DFT-HSE06 predicts that BeZnCd2SeTe3 (Amm2) (remark: doubtful: it includes the strain energy of another functional's geometry) has an alloy formation enthalpy from the Amm2 parent compounds BeZn3SeTe3 and BeCd3SeTe3 of 8.000 meV atom⁻¹.